DFT results

O/Ru(0001) at +2% strain after exposure to 300 L of O$_{2}$ at 600 K
functional: kinetic Monte Carlo on the mean of r2SCAN and BEEF-vdW
oxygen surface coverage: 0.80 ML